DFT results

HgMg2Zn2SeTe4 (Cm) by MS-B86bl (remark: doubtful: it includes the strain energy of another functional's geometry) => energy of mixing from HgZn4SeTe4 and HgMg4SeTe4 in the R3m structure 9.704 meV/atom
beta-YF3-type gadolinium trifluoride by HSE => calculated band gap 9.8 eV [lab value: GdF3 (Pnma): band gap 11.0 eV (film)]
CsCl-type rhodium aluminide, point defect Pt_Rh, substitution level 1/16 by BEEF-vdW => density of states within about 0.4 eV of the Fermi level 0.416 states/eV per atom
NbPt2 (Immm), point defect Na_Nb, substitution level 1/9 by HISS => density of states within about 0.4 eV of the Fermi level 0.398 states/eV per atom
NiSi2 (Fm-3m), Na substituting for Ni, 1 in 8 by r²SCAN => density of states within about 0.4 eV of the Fermi level 0.253 states/eV per atom
Mg3SSe2 (Immm), (100) face, 3.8 Å thick film by HSE => electron affinity 3.1 eV
TaMo3Se6Te2 (Cm) by r²SCAN+D3(BJ) => density of states within about 0.4 eV of the Fermi level 0.362 states/eV per atom
MgYPd4Sn2 (R-3m) by optPBE-vdW (remark: doubtful: it includes the strain energy of another functional's geometry) => energy of formation -0.7 eV per atom
La4Sn3 (I-43d), point defect Va_La×, supercell size: 28 atoms by HISS => density of states within about 0.4 eV of the Fermi level 0.493 states/eV per atom
Ni6InPdSn3Sb (Pmm2) by HSE => volume 16 Å³ per atom
indium monobismuthide (P-6m2), point defect Sn_In, substitution level 1/18 by HSE (remark: doubtful: the cells may differ in a second way, such as a distortion that only some of them made, so their differences needn't come from the stated change) => density of states within about 0.4 eV of the Fermi level 0.452 states/eV per atom
Ru3RhAl4 (P4/mmm), (110) face, 10.5 Å thick film by rev-vdW-DF2 => work function 5.0 eV
Y3PS2 (P-3m1) by r²SCAN => volume 22 Å³ per atom
BaMg2AuAg (I4mm), point defect Sr_Ba, substitution level 1/5 by r²SCAN => substitution energy 0.0 eV
Sc4Pt2AuAg (R-3m) by MACE-MPA-0 (machine-learned potential) => elastic constant C44 32.82 GPa, Poisson's ratio (Hill average) 0.342, longitudinal speed of sound in a polycrystal 3.916 km/s, transverse speed of sound in a polycrystal 1.919 km/s, elastic Debye temperature 241.1 K
BiIn3S6 (P21/m) by GGA-PBEsol => bulk modulus 31 GPa
SnGeS2Se2 (Cm), 2D sheet, number of layers: 2 by HSE06+D3 (remark: doubtful) => mean electron mass 0.35 electron masses
InGa2Al3Sb6 (Cm) by HSE => calculated widest gap near the Fermi level 1.041 eV, calculated gap between filled and empty levels 1.041 eV
Zr6NO (P-31c), point defect B_O, substitution level 1/4 by HSE => density of states within about 0.4 eV of the Fermi level 0.491 states/eV per atom
CsIBr2 (R-3m), (11-20) surface, 9.6 Å film by HSE => calculated band gap 2.8 eV
Ca3IrAl3Si2 (P-62m), (10-10) surface, 5.9 Å film by rVV10 => work function 3.4 eV
CsCaBr3 (Cmcm), (110) surface, 12.4 Å film by GGA-PBEsol => calculated band gap 4.2 eV
Ca3Pd7Ag2 (C2/m), point defect Va_Ag×, 36-atom cell, chemical potentials of the pure elements by GGA-PBEsol (remark: doubtful: it relaxed to a cell whose proportions differ from the given one's by over 8%) => defect formation energy 1.0 eV
MgMnAu2 (Fm-3m), (110) face, 6.8 Å thick film by r²SCAN => work function 4.2 eV